DFT results

- vacancy (CN = 4 site) neighboring Y (HfO2 host, Δμ(O) = −4.1 eV): VASP (PBEsol, Makov-Payne) (remark: Fermi level 2 eV below the conduction edge) formation energy 2.20 eV